Calculated properties

When charge-compensated Al-doped tetragonal ZrO2 (P42/nmc) with Al on 12.5% of cation sites and vacancies on 3.12% of O sites (in-plane cell vectors of the polar phase's (111) plane scaled by 0% biaxial strain, own orientation of lowest energy, one special quasi-random Zr28Al4O62 cell) is calculated with r2SCAN+rVV10 (remark: the tetragonal cell is distorted, and is tetragonal only on average), the ECN of Al is 4.3, the average length of bonds to Al is 1.828 angstrom, the ECN of Zr is 6.5, the average length of bonds to Zr is 2.145 angstrom, the ECN of O is 3.1 and the average length of bonds to O is 2.088 angstrom.